monoclinic Ga2SeTe2 (010) surface (Cc, no. 9), t_film = 14.0 Å
functional: HSE06
nearest-neighbor distance averaged over all atoms: 2.470 Å
separation of the film's two opposite outermost atomic planes: 12.55 Å
shortest interatomic distance d_min: 2.227 Å

trigonal MgAcReO6 (11-20) surface (P312, no. 149), t_film = 5.2 Å
functional: r2SCAN
nearest-neighbor distance averaged over all atoms: 1.913 Å
separation of the film's two opposite outermost atomic planes: 6.155 Å
shortest interatomic distance d_min: 1.709 Å

monoclinic AgGa2Al3 (010) surface (C2/m, no. 12), t_film = 13.0 Å
functional: r2SCAN
nearest-neighbor distance averaged over all atoms: 2.778 Å
separation of the film's two opposite outermost atomic planes: 11.38 Å
shortest interatomic distance d_min: 2.733 Å

tetragonal Ru2ZnAl3 (101) surface (P4/mmm, no. 123), t_film = 5.8 Å
functional: r2SCAN
nearest-neighbor distance averaged over all atoms: 2.463 Å
separation of the film's two opposite outermost atomic planes: 4.772 Å
shortest interatomic distance d_min: 2.434 Å

monoclinic Au4Ag3CdIn (Cm, no. 8)
functional: r2SCAN
remark: doubtful: two programs disagree under PBEsol
nearest-neighbor distance averaged over all atoms: 2.899 Å
unit cell dimension a: 9.114 Å
lattice parameter β (conventional cell): 105.4 degrees

Pt5Ni, thin film exposing the (010) face, ≈12 Å thick, Pt → Ir substitution at the outermost Pt sites
functional: PBEsol
nearest-neighbor distance averaged over all atoms: 2.623 Å
vertical distance between the top and bottom atoms: 9.357 Å
distance from a substituted site to the nearest host atom in the film: 2.571 Å

rhombohedral RhPt3Sb8 (0001) surface (R-3, no. 148), t_film = 11.1 Å
functional: r2SCAN
nearest-neighbor distance averaged over all atoms: 2.673 Å
separation of the film's two opposite outermost atomic planes: 9.606 Å
shortest interatomic distance d_min: 2.640 Å

rhombohedral BaPtAl2 (11-20) surface (R3m, no. 160), t_film = 6.5 Å
functional: r2SCAN
nearest-neighbor distance averaged over all atoms: 2.699 Å
separation of the film's two opposite outermost atomic planes: 5.427 Å
shortest interatomic distance d_min: 2.469 Å

monoclinic Sc4Ni2GaGe4 (110) surface (C2/m, no. 12), t_film = 7.6 Å
functional: PBEsol
nearest-neighbor distance averaged over all atoms: 2.484 Å
separation of the film's two opposite outermost atomic planes: 6.519 Å
shortest interatomic distance d_min: 2.280 Å

tetragonal Ti3Ru (110) surface (P4/mmm, no. 123), t_film = 8.6 Å
functional: r2SCAN
nearest-neighbor distance averaged over all atoms: 2.594 Å
separation of the film's two opposite outermost atomic planes: 6.397 Å
shortest interatomic distance d_min: 2.543 Å

K3BiO4 (P-1), (110) surface, 7.6 Å film
functional: PBEsol
nearest-neighbor distance averaged over all atoms: 2.239 Å
separation of the film's two opposite outermost atomic planes: 6.727 Å
shortest interatomic distance d_min: 2.004 Å

L12 NbRh3 (311) surface, t_film = 5.8 Å
functional: r2SCAN
nearest-neighbor distance averaged over all atoms: 2.589 Å
separation of the film's two opposite outermost atomic planes: 4.558 Å
shortest interatomic distance d_min: 2.526 Å

rhombohedral Cd4SnS4Se (11-20) surface (R3m, no. 160), t_film = 3.9 Å
functional: r2SCAN
nearest-neighbor distance averaged over all atoms: 2.531 Å
separation of the film's two opposite outermost atomic planes: 2.982 Å
shortest interatomic distance d_min: 2.396 Å

Ca2MgSe3 (Immm), (100) surface, 4.0 Å film
functional: HSE06
nearest-neighbor distance averaged over all atoms: 2.606 Å
separation of the film's two opposite outermost atomic planes: 2.967 Å
shortest interatomic distance d_min: 2.502 Å

monoclinic Ag2Cu3In (010) surface (Cm, no. 8), t_film = 7.6 Å
functional: PBEsol
nearest-neighbor distance averaged over all atoms: 2.507 Å
separation of the film's two opposite outermost atomic planes: 6.524 Å
shortest interatomic distance d_min: 2.397 Å

CdZnS2, thin film exposing the (110) face, thickness ≈ 10 Å, indexed as {21-30} in the underlying hexagonal cell, Se substituted for the outermost S
functional: PBEsol
nearest-neighbor distance averaged over all atoms: 2.341 Å
vertical distance between the top and bottom atoms: 10.70 Å
distance from a substituted site to the nearest host atom in the film: 2.374 Å